Simulation summary

rev-vdW-DF2 run on cyclo-C(CH2CH2)CH(O)CHCHCHCH adsorption structure on Ru(10-15) finished: nearest surface Ru distance from adsorbate C = 2.09 Å, nearest surface Ru distance from adsorbate O = 2.11 Å, d_max(C-C) within the adsorbate = 1.53 Å, d(C–O) in the adsorbate = 1.45 Å
vdW-DF2 run on adsorbed HCOOH on clean RuAl(110), non-dissociative adsorption, θ = 1.00 nm⁻² (remark: at best metastable, as a reacted form is lower in r2SCAN+rVV10) finished: minimum C-Ru distance between adsorbate C and surface Ru = 2.12 Å
rev-vdW-DF2 run on dmbd adsorbed on Ru/Si-terminated CsCl-type RuSi(110), dmbd: 2,3-dimethylbutadiene finished: nearest surface Ru distance from adsorbate C = 2.25 Å, d_max(C-C) within the adsorbate = 1.52 Å